| Compound | Space group | System | Method | Result |
|---|---|---|---|---|
| CoCu5 | Cmmm | - | r2SCAN | DOS within ~0.2 eV of E_F 0.337 states/eV per atom; spin polarization near the Fermi level -18.55 %; maximum local spin moment 1.840 Bohr magnetons |
| intermetallic TiIrCoAl | F-43m | in the HfIrCoAl lattice | r2SCAN | DOS within ~0.2 eV of E_F 0.294 states/eV per atom; mean Fermi speed 4.451 10⁵ m/s; spin polarization near the Fermi level 98.66 %; maximum local spin moment 1.440 Bohr magnetons |